transition-state theory on RPBE//r2SCAN+rVV10 predicts that the etch step (*Ge)2(*GeH)Ge(SH) + HF(g) + H2O(g) → (*Ge)2(*GeH)GeF + H2O(g) + H2S(g) (HF replacing SH, with H2O as the proton's relay) on Ge(100)-(2×1) slab, one SH plus one H per dimer, every SH on the same row side (site Ge with starting Ge–S and Ge–Ge distances of 2.26 and 2.45, 2.46, 2.50 Å, cell 1.28 nm²) (remark: r2SCAN+rVV10 missed its lab check on barriers) has a log10 of the rate constant of crossing the barrier in s⁻¹ (from the adsorbed state, 25 °C) of -7.0 and a log10 of the rate constant of crossing the barrier in s⁻¹ (from the adsorbed state, 250 °C) of 0.9.
transition-state theory on rev-vdW-DF2//r2SCAN+rVV10 gives the reaction O-InMe(dmp)* + H2O → O-In(OH)(dmp)* + CH4 (co-reactant's ligand exchange; following O-H* + InMe2(dmp) → O-InMe(dmp)* + CH4; the grafted In is bonded to one O of the surface; dmp = 3-dimethylaminopropyl) on (101) face of α-cristobalite (SiO₂) bearing 4.9 single silanols (≡Si–OH) per square nanometre (in-plane supercell area of 1.63 nm²) (remark: r2SCAN+rVV10 missed its lab check on barriers) a log10 of the rate constant of crossing the barrier in s⁻¹ (from the adsorbed state, 300 °C) of 2.5 and a log10 of the rate constant of crossing the barrier in s⁻¹ (from the adsorbed state, 400 °C) of 3.9.
transition-state theory on HSE06-D3(BJ)//r2SCAN+rVV10 with a CCSD(T) cluster correction gives the etch step (*N)2(*NH)Si(OH) + HF(g) + HF(g) → (*N)(*NH)SiF(OH) + *NH + HF(g) (HF breaking the Si-N back bond (to *N), with a second HF as the proton's relay) on β-Si₃N₄(0001) surface with 6.0 OH groups and 6.0 NH groups per nm² (simulation cell of 1.50 nm²) (remark: r2SCAN+rVV10 missed its lab check on barriers; a higher saddle may lie on the way; the saddle may be that of another motion; the surface is metastable, as it has a lower form) a log10 of the rate constant of crossing the barrier in s⁻¹ (from the adsorbed state, 25 °C) of -11.1, a log10 of the rate constant of crossing the barrier in s⁻¹ (from the adsorbed state, 250 °C) of -1.0 and a log10 of the rate constant of crossing the barrier in s⁻¹ (from the adsorbed state, 600 °C) of 4.3.
transition-state theory on ωB97M-V//r2SCAN+rVV10 gives the ligand transfer O* + SiF4 → O-SiF3* + F*, which hands F to a top In atom (originally bonded to 5 O) on clean bixbyite In₂O₃(111) (surface area of 1.78 nm² per cell) (remark: not checked against measurements; a higher saddle may lie on the way; the ligand ends on another atom; the saddle covers only a later part of the step) a log10 of the rate constant of crossing the barrier in s⁻¹ (from the adsorbed state, 150 °C) of 7.2, a log10 of the rate constant of crossing the barrier in s⁻¹ (from the adsorbed state, 250 °C) of 8.4 and a log10 of the rate constant of crossing the barrier in s⁻¹ (from the adsorbed state, 350 °C) of 9.2.
transition-state theory on ωB97M-V//r2SCAN+rVV10 predicts that the ligand transfer F* + GaCl3 → Cl* + GaFCl2, which hands Cl to a top Al atom (originally bonded to 2 O and 2 F) on F-terminated α-Al₂O₃(0001) (10.2 F/nm²) (surface area of 1.37 nm² per cell) (remark: r2SCAN+rVV10 missed its lab check on barriers; a higher saddle may lie on the way; the products lie above the transition state; the starting site has a lower form) has a log10 of the rate constant of crossing the barrier in s⁻¹ (from the adsorbed state, 150 °C) of 7.4, a log10 of the rate constant of crossing the barrier in s⁻¹ (from the adsorbed state, 250 °C) of 8.3 and a log10 of the rate constant of crossing the barrier in s⁻¹ (from the adsorbed state, 350 °C) of 9.0.
transition-state theory on rev-vdW-DF2//r2SCAN+rVV10 gives the reaction O-H* + O-Ta(NtBu)(NEt2)2* → (O)2Ta(NtBu)(NEt2)* + HNEt2 (later ligand exchange; following O-H* + Ta(NtBu)(NEt2)3 → O-Ta(NtBu)(NEt2)2* + HNEt2; the grafted Ta is bonded to two O and one OH of the surface) on (001) surface of monoclinic HfO₂, hydroxylated with 7.6 bridging OH per nm² (in-plane supercell area of 1.06 nm²) (remark: r2SCAN+rVV10 missed its lab check on barriers; the products lie above the transition state) a log10 of the rate constant of crossing the barrier in s⁻¹ (100 °C) of 0.9, a log10 of the rate constant of crossing the barrier in s⁻¹ (200 °C) of 3.4, a log10 of the rate constant of crossing the barrier in s⁻¹ (300 °C) of 5.1 and a log10 of the rate constant of crossing the barrier in s⁻¹ (400 °C) of 6.2.
transition-state theory on r2SCAN+rVV10 predicts that the reaction O-Zr(C5H5)(NMe2)2* + O3 → O-Zr(C5H5)(NMe2)(NMeCH2-OOOH)* (oxidant's insertion; following O-H* + ZrCp(NMe2)3 → O-Zr(C5H5)(NMe2)2* + HNMe2; the grafted Zr is bonded to two O of the surface) on hydroxylated monoclinic ZrO2(-111), with 4.5 bridging OH per nm² (1.33 nm² cell) (remark: not checked against measurements; a barrierless path may exist; a lower path may exist; a spin crossing wasn't calculated; an electron probably moves on adsorption; one determinant describes ozone poorly; other bonds change too; the surface has already gained unpaired spins) has a log10 of the rate constant of crossing the barrier in s⁻¹ (from the adsorbed state, 100 °C) of 0.1, a log10 of the rate constant of crossing the barrier in s⁻¹ (from the adsorbed state, 200 °C) of 2.8, a log10 of the rate constant of crossing the barrier in s⁻¹ (from the adsorbed state, 300 °C) of 4.6 and a log10 of the rate constant of crossing the barrier in s⁻¹ (from the adsorbed state, 400 °C) of 5.8.
transition-state theory on HSE06-D3(BJ)//r2SCAN+rVV10 gives the reaction MeOH → OMe* + H* (dissociative adsorption) on bare rutile TiO2(110) (1.15 nm² cell) (remark: r2SCAN+rVV10 missed its lab check on barriers; sensitive to the slab's thickness) a log10 of the rate constant of crossing the barrier in s⁻¹ (from the adsorbed state, 100 °C) of 11.5, a log10 of the rate constant of crossing the barrier in s⁻¹ (from the adsorbed state, 200 °C) of 11.7, a log10 of the rate constant of crossing the barrier in s⁻¹ (from the adsorbed state, 300 °C) of 11.9 and a log10 of the rate constant of crossing the barrier in s⁻¹ (from the adsorbed state, 400 °C) of 12.0.
transition-state theory on HSE06-D3(BJ)//r2SCAN+rVV10 predicts that the reaction Al(CH3)3(g) + NH2* → NH(Al(CH3)2)* + CH4(g) (exchange with a surface group; the two bonds swap partners) at a surface In atom on otherwise clean InN(10-10) surface (neighbouring N site occupied by H, cell area 1.61 nm²) (remark: not checked against measurements; the surface rearranged as it relaxed) has a log10 of the rate constant of crossing the barrier in s⁻¹ (from the adsorbed state, 400 °C) of 1.7, a log10 of the rate constant of crossing the barrier in s⁻¹ (from the adsorbed state, 550 °C) of 3.8 and a log10 of the rate constant of crossing the barrier in s⁻¹ (from the adsorbed state, 700 °C) of 5.2.
transition-state theory on HSE06-D3(BJ)//r2SCAN+rVV10 predicts that the reaction PH3(g) → PH2* + H* (dissociative adsorption; PH2 goes to the Ga atom and H to the N atom) at two top atoms that face each other across a trough (bare Ga and bare N) on clean GaN(10-10) (1.32 nm² cell) (remark: r2SCAN+rVV10 missed its lab check on barriers) has a log10 of the rate constant of crossing the barrier in s⁻¹ (from the adsorbed state, 700 °C) of 12.0, a log10 of the rate constant of crossing the barrier in s⁻¹ (from the adsorbed state, 900 °C) of 12.2 and a log10 of the rate constant of crossing the barrier in s⁻¹ (from the adsorbed state, 1100 °C) of 12.3.
transition-state theory on r2SCAN+rVV10 gives the reaction AsH* → As* + H* (decomposition of an adsorbed fragment; the group's H moves to a surface Si atom that is two bonds from its site) bridging the two atoms of one dimer (Si and Si) on otherwise clean Si0.5Ge0.5(001)-2×1, strained to the lattice of Si (−2.0%) (2.36 nm² cell) (remark: this method missed its lab check on barriers; one random arrangement of the alloy) a log10 of the rate constant of crossing the barrier in s⁻¹ (400 °C) of 8.8, a log10 of the rate constant of crossing the barrier in s⁻¹ (600 °C) of 9.7, a log10 of the rate constant of crossing the barrier in s⁻¹ (800 °C) of 10.3 and a log10 of the rate constant of crossing the barrier in s⁻¹ (1000 °C) of 10.7.
transition-state theory on HSE06-D3(BJ)//r2SCAN+rVV10 predicts that the ligand transfer F* + Sn(CH3)4 → CH3* + SnF(CH3)3, which hands CH3 to a top Zn atom (originally bonded to 4 F and 1 O) on fluorinated wurtzite ZnO(10-10) with 11.9 F/nm² (surface area of 1.34 nm² per cell) (remark: r2SCAN+rVV10 missed its lab check on barriers; the products lie above the transition state; the surface is metastable, as it has a lower form) has a log10 of the rate constant of crossing the barrier in s⁻¹ (from the adsorbed state, 150 °C) of 1.6, a log10 of the rate constant of crossing the barrier in s⁻¹ (from the adsorbed state, 250 °C) of 3.7 and a log10 of the rate constant of crossing the barrier in s⁻¹ (from the adsorbed state, 350 °C) of 5.2.